{"formula": "FeCo3Ni3", "sg": "P63/m", "case": "-3.6% (0001) biaxial strain", "xc": "rVV10", "net magnetization [μ_B/atom]": 1.3}
{"formula": "Sr3MgFe2O9", "sg": "P-3m1", "case": "-4.5% biaxial strain in the (0001) plane", "xc": "HSE06", "net magnetization [μ_B/atom]": 0.0}
{"formula": "Hf3C2Sb", "sg": "P63/mmc", "case": "+1.5% (0001) biaxial strain", "xc": "WC", "calculated band-gap energy [eV]": 0.0}
{"formula": "Ta8Co3NiAl12", "sg": "R-3m", "xc": "r²SCAN", "density of states within about 0.4 eV of the Fermi energy [states/eV per atom]": 0.698}